When Nb6CuAsP [P-6] (+2.4% biaxial strain in the (0001) plane, other dimensions held) is calculated with OFR2, the density of states within about 0.2 eV of the Fermi level is 0.908 states/eV per atom.
When Ni2 Si3 Ti1 [R3m, #160] is calculated with LDA, the density of states within about 0.2 eV of the Fermi level is 0.291 states/eV per atom.
When S2 Ta1 [R-3m, #166] (+3.6% uniaxial strain along [11-20]) is calculated with rev-vdW-DF2, the density of states within about 0.2 eV of the Fermi level is 0.544 states/eV per atom, the energy relative to the unstrained cell is 11.06 meV/atom and the uniaxial stress, positive in tension is 5.035 GPa.
When B1 Ga3 N2 Sb2 [Pm, #6] is calculated with r²SCAN+D4+SOC, the density of states within about 0.2 eV of the Fermi level is 0.224 states/eV per atom.
We ran MN12-L on Ta2Nb2CN3 [Cm] (-2% uniaxial strain along [100]) and found that its density of states within about 0.2 eV of the Fermi level is 0.297 states/eV per atom.
When Sc4AsTe3 [Cmmm] is calculated with HSE06, the density of states within about 0.2 eV of the Fermi level is 0.393 states/eV per atom.
When Ir1 Si1 [P21/c, #14] is calculated with r²SCAN, the density of states within about 0.2 eV of the Fermi level is 0.091 states/eV per atom.
When Au1 Ti4 [Fmmm, #69] is calculated with PBEsol (remark: doubtful: it relaxed to a cell whose proportions differ from the given one's by over 8%), the density of states within about 0.2 eV of the Fermi level is 1.267 states/eV per atom.
We ran PBEsol on Fe2 Pd1 Te4 [C2/m, #12] and found that its density of states within about 0.2 eV of the Fermi level is 0.708 states/eV per atom, its spin polarisation near the Fermi level is -19.30 % and its largest spin moment on one atom is 1.144 μB.
We ran LDA on MgTaCu4 [F-43m] and found that its density of states within about 0.2 eV of the Fermi level is 0.711 states/eV per atom.
When BaSrMg2In6 [C222] is calculated with r²SCAN, the density of states within about 0.2 eV of the Fermi level is 0.276 states/eV per atom.
When Cu3 Ga2 Pt2 [R3m, #160] (-1.5% uniaxial strain along [0001]) is calculated with r²SCAN-L, the density of states within about 0.2 eV of the Fermi level is 0.392 states/eV per atom.